Computed values

Ti3Cu2Al4 in C2/m was studied in DFT (PBEsol), where its lowest optical phonon at the zone centre (negative if imaginary) equals 104.8 cm⁻¹.

NiCuAl2 in #225 was studied in PET-OMat-S (machine-learned potential), where its lowest optical phonon at the zone centre (negative if imaginary) equals 142.8 cm⁻¹.

Within MACE-MPA-0 (machine-learned potential), Ba3IrO6 in #12 (remark: not the ground state) is found to have a lowest optical phonon at the zone centre (negative if imaginary) of 65.92 cm⁻¹.

Within DFT (PBEsol), Cd4HgSeTe4 in #8 (remark: doubtful: it relaxed to a cell whose proportions differ from the given one's by over 8%) is found to have a lowest optical phonon at the zone centre (negative if imaginary) of 18.17 cm⁻¹.

Within PET-MAD-S 1.6 (machine-learned potential), Mg3BN3 in P4/mmm is found to have a lowest optical phonon at the zone centre (negative if imaginary) of 157.4 cm⁻¹.

Within DFT (PBEsol), TiCoSn in #194 is found to have a lowest optical phonon at the zone centre (negative if imaginary) of 97.82 cm⁻¹.

Y2GeSb in #63 was studied in PET-OMAD-S (machine-learned potential), where its lowest optical phonon at the zone centre (negative if imaginary) equals 46.02 cm⁻¹.

NiSbO2 in C2221 was studied in PET-OMat-S (machine-learned potential), where its lowest optical phonon at the zone centre (negative if imaginary) equals 91.78 cm⁻¹.